Simulation summary

## In0.5Ga0.5As(110) (clean surface), O atom (bonded to As and Ga of the surface) of adsorbed atomic O, surface coverage 0.69 nm⁻²
PBEsol ΔSCF on r2SCAN+rVV10 geometries results
remark: not checked against measurements; the alloy is an ordered stand-in; a bond of the surface opens
O 1s core-level shift with respect to O bound to 2 H atoms in gaseous H2O: -5.03 eV

## Ga1 P1, gallium-on-phosphorus antisite defect, total magnetic moment 3 μB for q = +1 and 2 μB for q = 0
DFT-HSE06 results
remark: the spin is unsure; such energies were too low in their lab check
vertical emission energy for radiative capture of an electron by the defect in charge state +1: 1.48 eV
vertical photoionization energy for electron emission from charge state 0: 2.08 eV
vertical emission energy for recombination of a valence band hole with the defect in charge state 0: 0.18 eV
vertical photoionisation energy for hole release from charge state +1: 0.78 eV

## adsorbed atomic O layer on the Ru(10-10) face, 14.4 at./nm² of O
r2SCAN+rVV10 on rescaled rev-vdW-DF2 geometries results
remark: the same calculation in rev-vdW-DF2 missed its lab check on pure metals; metastable, as a structure with a displaced host atom lies lower
mean adsorption energy per O atom, O taken from gaseous H2O minus H2, negative if exothermic: 0.28 eV

## Si2Cl6 on clean Al(111), coverage 0.91 per nm², reacted: split into Si2Cl5 (on Al) and Cl (on Al), 1 Si-Cl bond opened
rev-vdW-DF2 results
remark: the same calculation in r2SCAN+rVV10 missed its lab check; other products may be lower
reactive adsorption energy from the gas (negative if exothermic): -1.44 eV

## splitting of surface-bound Al(CH3)2Cl into adsorbed Al(CH3)2 and one chlorine adatom on the aluminum-terminated (110) face of Al3Ta precovered with 17.9 tantalum atoms per square nanometer, slab cell with a surface area of 1.4 nm²
harmonic transition-state theory on r2SCAN+rVV10//rev-vdW-DF2 results
remark: the same calculation in rev-vdW-DF2 missed its lab check on clean surfaces' barriers; no saddle was found on the path; may be too fast, as any rise to the separated fragments isn't counted
log10 of the reactive sticking coefficient at 300 °C: 0.0

## Zr2Al2O7 in the amorphous state, reaction Zr-O + HBr → Zr-Br + H-O of one molecule with one Zr-O bond, one site picked for a low TS, d(Zr–O) = 2.15 Å, CN(attacked Zr) = 7 O, CN(leaving O) = 2 Al + 1 Zr, angles to the bond at O = 103°, 129°
r2SCAN+rVV10 results
remark: this method missed its lab check on reaction energies; a learned potential made the glass; other bonds change too; the search is unsure in glasses with a metal; the molecule splits at another bond first; the attacked bond doesn't fully break
reaction energy ΔE referenced to the isolated molecule and the bare glass, negative if favorable: 0.49 eV

## 5-fold site on the GaF3(01-12) surface, ligand transfer F* + SiCl4 → Cl* + SiFCl3, which hands Cl to a top Ga atom (originally bonded to 5 F; already with 1 Cl in place of as many F), 2.01 nm² slab cell
RPBE//r2SCAN+rVV10 results
remark: r2SCAN+rVV10 missed its lab check on barriers; a higher saddle may lie on the way; other bonds change too; the saddle covers only a later part of the step
activation energy Ea, referenced to the adsorbed state: 0.45 eV
relative energy of the transition state, with the separated reactants as zero: 0.91 eV

## amorphous In-Ga-Zn oxide (In:Ga:Zn = 1:4:1), O atom (bonded to 3 Ga; 2.43 Å from the defect) at interstitial H (charge -1; as H on metal; nearest metals Ga at 1.6 Å, Ga at 1.6 Å, Ga at 2.5 Å, Ga at 3.1 Å and Ga at 3.3 Å)
HSE06 on r2SCAN geometries results
remark: such values missed their lab check; a learned potential made the glass; usually not the lowest form at this charge; includes a lasting rearrangement of the glass
oxygen-17 quadrupolar coupling C_Q: -2.94 MHz

## rhombohedral LaAlO3 in #167, zinc incorporated on the aluminum sublattice, global-minimum configuration found for each charge state
DD-r2SCAN results
remark: rough, as the host's stress is far from linear; the supercell may bias an open shell's anisotropy; not checked against measurements
lowest eigenvalue of the elastic dipole tensor in charge state 0 (positive for lattice expansion): 5.3 eV
median of the three elastic dipole tensor eigenvalues for the defect with charge 0 (positive when the crystal tends to expand): 13.4 eV
largest eigenvalue of the defect force-dipole tensor at charge 0 (positive when the defect expands the lattice): 15.9 eV

## θ-Al2O3 in #12, silicon-vacancy pair (Si_Al–V_O), charge 0, spin 1/2, on the Al site with 4 O at a mean 1.77 Å and the O site with 3 Al at a mean 1.79 Å, about C1 symmetry, nucleus: O with 1 Si at 1.70 Å and 2 Al at 1.88 to 1.94 Å, 4.27 Å from the atom with the most spin
r2SCAN on HSE06 geometries results
remark: in a test radical the isotropic part was over 25% off the all-electron value
¹⁷O isotropic hyperfine coupling constant: -47.5 MHz
¹⁷O anisotropic HFCC A_aniso (A∥ = A_iso + 2A_aniso): -5.05 MHz

## p(2×2) asymmetric-dimer reconstruction of clean Ge(100), Cl atom (bonded to Ta, and to Ge of the surface) of intact adsorbed TaCl5, surface coverage 0.78 nm⁻²
r2SCAN ΔSCF on r2SCAN+rVV10 geometries results
remark: not checked against measurements
Cl 2p3/2 CLS relative to gas-phase TaCl5 (Cl bonded to Ta, averaged over 5 atoms): -2.30 eV
initial-state term of the Cl 2p3/2 core-level binding-energy shift relative to Cl with an Ta neighbour in gaseous TaCl5, averaged over 5 such atoms: -0.27 eV
final-state part of the Cl 2p3/2 XPS binding-energy shift relative to Cl bonded to Ta in isolated TaCl5, mean over 5 such atoms: -2.03 eV

## amorphous ternary oxide containing indium and gallium in a mole ratio of 2 to 1, O atom (bonded to 3 In at 2.07 to 2.13 Å), pristine structure from quench run 7
LAK on r2SCAN geometries results
remark: such values missed their lab check; a learned potential made the glass
oxygen-17 quadrupolar coupling C_Q: 4.10 MHz

## amorphous In-Ga-Zn-O (In:Ga:Zn = 1:3:6), O atom (bonded to 1 In, 1 Ga and 1 Zn; 2.65 Å from the defect) at interstitial H (charge +1; as a hydroxyl; nearest metals Ga at 2.5 Å, Zn at 2.6 Å, In at 3.0 Å, Zn at 3.0 Å and Zn at 3.1 Å)
DFT-r2SCAN results
remark: not checked against measurements; a learned potential made the glass; without the cell's charged background, about 0.2 eV higher per unit of positive charge; with the core hole its sign may differ
O 1s XPS binding energy shift (initial-state approximation) referenced to the mean of all O sites in the defect-free film: -0.29 eV
initial-state O 1s core-level binding energy shift relative to the same atom in the defect-free structure: 0.15 eV

## alpha-quartz SiO2 in #154, boron-nitrogen pair (B_Si–N_O), global-minimum configuration found for each charge state
DD-r2SCAN results
remark: the supercell may bias an open shell's anisotropy; not checked against measurements
rate of change of the formation energy with equibiaxial tensile strain in (001), charge -1, Fermi level at the top of the valence band: 30 meV/%
lowest slope of formation energy vs. tensile strain among defect orientations, uniaxial stress along [100], charge -1, Fermi level at the valence band maximum: -5 meV/%
max. dE_f/dε over orientations (uniaxial stress ∥ [100], tensile ε > 0, q = -1, EF = E_VBM): 30 meV/%

## phosphosilicate glass (PSG) with P:Si = 1:8 (Si32P4O74 model), reaction P=O + HCl → P(Cl)-OH of one molecule with one P=O bond, one typical 1.45 Å bond, attacked P center with r_P–O = 1.45/1.57/1.58/1.58 Å, O of P=O coordinated by 1 P
PBE0-D3(BJ) on r2SCAN+rVV10 geometries results
remark: barely checked against measurements; the glass is a bond-switching model; probably about 0.2 eV too low, to judge by coupled cluster on molecules
relative TS energy ΔETS (w.r.t. the gas-phase reactant and guest-free glass): 1.51 eV
ETS − E(lowest state of the molecule beside the bond): 1.67 eV

## the reaction Mo(N(CH3)2)4* → Mo(CH3NCH2)(N(CH3)2)3* + H* on Si-terminated tetragonal MoSi2(112)
r2SCAN+rVV10//rev-vdW-DF2 results
remark: this method puts whole depositions too far uphill
ΔE_rxn (species adsorbed separately): -0.35 eV